Computed values

Cu (Fm-3m), Mo_Cu-N_i pair, 108-site supercell, 1.84 Å apart, sharing 4 host neighbours, N beside 5 Cu by RPBE on rescaled r2SCAN geometries (remark: not checked against measurements) -> binding energy Eb (positive values indicate an attractive interaction) 1.409 eV
Ir (Fm-3m), interstitial C paired with interstitial N, 108-site supercell, 2.16 Å apart, sharing 3 host neighbours, C beside 6 Ir, N beside 4 Ir by DFT-r2SCAN (remark: not checked against measurements; may not be converged with the cell's size) -> binding energy Eb (positive values indicate an attractive interaction) -1.335 eV
lone Ir atom on a free-standing graphene sheet with a 555777-type double vacancy by r2SCAN+rVV10 (remark: this method missed its lab check) -> binding energy at the most stable site, relative to the free atom (positive = bound) 2.96 eV, ΔETS for atom permeation, referenced to the gas-phase atom -1.16 eV, energy at the most stable site relative to bulk Ir 4.62 eV, transition-state energy for passing through the sheet, relative to bulk Ir 6.42 eV, energy of the lowest-energy site referenced to the adatom on the pristine sheet -1.77 eV, ΔETS for passing through the sheet (ref. adatom on pristine sheet) 0.03 eV
single Al atom on free-standing graphene with a V_C monovacancy, 4% biaxial tensile strain by r2SCAN+rVV10 (remark: this method missed its lab check) -> binding energy at the most stable site, relative to the free atom (positive = bound) 7.01 eV, ΔETS for atom permeation, referenced to the gas-phase atom -6.98 eV, energy at the most stable site relative to bulk Al -3.28 eV, transition-state energy for passing through the sheet, relative to bulk Al -3.24 eV, energy of the lowest-energy site referenced to the adatom on the pristine sheet -5.62 eV, ΔETS for passing through the sheet (ref. adatom on pristine sheet) -5.58 eV
Mo (Im-3m), C_i–C_i defect pair, 108-site supercell, 2.45 Å apart, sharing 3 host neighbours, each C beside 6 Mo by DFT-r2SCAN (remark: not checked against measurements; the interaction reaches far, so further shells and periodic images may matter) -> binding energy Eb (positive values indicate an attractive interaction) -0.638 eV
one zirconium atom on an unsupported, defect-free monolayer of 1T-PtS2 by RPBE on r2SCAN+rVV10 geometries (remark: the same calculation in r2SCAN+rVV10 missed its lab check) -> binding energy at the most stable site, relative to the free atom (positive = bound) 7.15 eV, ΔETS for atom permeation, referenced to the gas-phase atom -4.36 eV
Al (Fm-3m), Ti_Al-O_i pair, 108-site supercell, 4.33 Å apart, sharing 1 host neighbour, O beside 4 Al by RPBE on rescaled r2SCAN geometries (remark: not checked against measurements; takes r2SCAN's k-mesh correction, which is too large for this functional; the interaction reaches far, so further shells and periodic images may matter) -> binding energy Eb (positive values indicate an attractive interaction) 0.100 eV
one Hf atom on free-standing monolayer 1H-WS2 with one W vacancy by r2SCAN+rVV10 (remark: this method missed its lab check) -> binding energy at the most stable site, relative to the free atom (positive = bound) 14.15 eV, energy at the most stable site relative to bulk Hf -7.46 eV, energy of the lowest-energy site referenced to the adatom on the pristine sheet -11.98 eV
one Cr atom on a perfect GaS monolayer without a substrate by rev-vdW-DF2 on r2SCAN+rVV10 geometries (remark: the same calculation in r2SCAN+rVV10 missed its lab check) -> binding energy at the most stable site, relative to the free atom (positive = bound) 1.29 eV, ΔETS for atom permeation, referenced to the gas-phase atom -0.16 eV
one Mo atom on free-standing monolayer 1H-WS2 with two neighbouring S vacancies in the upper face by RPBE on r2SCAN+rVV10 geometries (remark: the same calculation in r2SCAN+rVV10 missed its lab check) -> binding energy at the most stable site, relative to the free atom (positive = bound) 3.48 eV, ΔETS for atom permeation, referenced to the gas-phase atom 0.91 eV, energy of the lowest-energy site referenced to the adatom on the pristine sheet -3.17 eV, ΔETS for passing through the sheet (ref. adatom on pristine sheet) 1.22 eV
single Mg atom on Se-deficient freestanding monolayer 1H-MoSe2, one Se atom removed from the top surface by rev-vdW-DF2 on r2SCAN+rVV10 geometries (remark: the same calculation in r2SCAN+rVV10 missed its lab check) -> binding energy at the most stable site, relative to the free atom (positive = bound) 1.45 eV, ΔETS for atom permeation, referenced to the gas-phase atom 2.77 eV, energy of the lowest-energy site referenced to the adatom on the pristine sheet -1.11 eV, ΔETS for passing through the sheet (ref. adatom on pristine sheet) 3.11 eV
Au adatom on freestanding perfect graphene, biaxially stretched by 2% by HSE06+rVV10 on r2SCAN+rVV10 geometries (remark: the same calculation in r2SCAN+rVV10 missed its lab check) -> binding energy at the most stable site, relative to the free atom (positive = bound) 0.34 eV, ΔETS for atom permeation, referenced to the gas-phase atom 10.41 eV
one cesium atom on an unsupported, defect-free monolayer of 1T-HfSe2 by HSE06+rVV10 on r2SCAN+rVV10 geometries (remark: the same calculation in r2SCAN+rVV10 missed its lab check) -> binding energy at the most stable site, relative to the free atom (positive = bound) 2.80 eV
one Sb atom on free-standing pristine monolayer 1T-SnS2 by HSE06+rVV10 on r2SCAN+rVV10 geometries (remark: the same calculation in r2SCAN+rVV10 missed its lab check; may not be converged) -> binding energy at the most stable site, relative to the free atom (positive = bound) 0.94 eV, ΔETS for atom permeation, referenced to the gas-phase atom 2.32 eV
single Bi atom on unsupported graphene with a six-carbon hole (one ring) functionalized with F, one per rim atom on all 6 rim atoms by HSE06+rVV10 on r2SCAN+rVV10 geometries (remark: the same calculation in r2SCAN+rVV10 missed its lab check; a lower state that displaces an atom of the sheet isn't counted; a site away from the opening is lower) -> binding energy at the most stable site, relative to the free atom (positive = bound) 0.13 eV, energy of the lowest-energy site referenced to the adatom on the pristine sheet 0.07 eV
one Cu atom on free-standing monolayer 1H-WSe2 with a vacancy of one W and three of its Se neighbours (cut from the upper face) by r2SCAN+rVV10 (remark: this method missed its lab check) -> binding energy at the most stable site, relative to the free atom (positive = bound) 3.95 eV, ΔETS for atom permeation, referenced to the gas-phase atom -3.93 eV, energy at the most stable site relative to bulk Cu 0.18 eV, transition-state energy for passing through the sheet, relative to bulk Cu 0.20 eV, energy of the lowest-energy site referenced to the adatom on the pristine sheet -2.63 eV, ΔETS for passing through the sheet (ref. adatom on pristine sheet) -2.61 eV